{"formula": "HfZrTiTeS5", "sg": "P1", "xc": "LDA", "calculated bandgap energy [eV]": 0.00}
{"formula": "orthorhombic Cl2LiO4Sb3", "sg": "No. 38", "xc": "GGA-PBEsol", "calculated bandgap energy [eV]": 1.97}